Simulation summary

Compound & Space group & System & Theory & Remark & Result \\
\hline
aluminum oxide & - & thin film exposing the (0001) face, thickness ≈ 9 Å, V substituted for the outermost Al & PBEsol & - & work function 3.35 eV \\
HfTiN2 & P4/mmm & (110) surface, 8.8 Å film & PBEsol & - & work function 2.39 eV \\
ordered Mg$_{0.5}$Hg$_{0.25}$Zn$_{0.25}$O & Amm2, No. 38 & - & PBE & - & mean atomic volume 14.2 Å3/atom \\
CuIn$_{2}$ (010) surface & C2/m, No. 12 & 3.5 Å thick & RPBE & doubtful & electronic density of states near the Fermi level (within about 0.2 eV) 0.624 states/eV per atom \\
ordered Ga$_{0.5}$AlIn$_{0.5}$O$_{3}$ & R3, No. 146 & - & LDA & - & theoretical band gap 3.35 eV \\
tetratin triphosphide (10-11) surface & R-3m, No. 166 & 3.5 Å thick & PET-OMat-S (machine-learned potential) & - & surface energy per unit area 0.41 J/m² \\
rhombohedral antimony (0001) surface & R-3m, No. 166 & 11.1 Å thick & LDA (VWN) & doubtful & electronic density of states near the Fermi level (within about 0.2 eV) 0.078 states/eV per atom \\
ordered In$_{0.6}$Ga$_{0.2}$Al$_{0.2}$Sb & Cm, No. 8 & substitutional Cd impurity at the In site (site 1 of 3), substitution level 1/9 & PBE & - & unit cell dimension a 15.14 Å; unit-cell edge length b 4.546 Å; cell length c 11.18 Å; average of the 4 shortest interatomic distances from the doping site 2.821 Å; relative change in mean atomic volume -1.001 % \\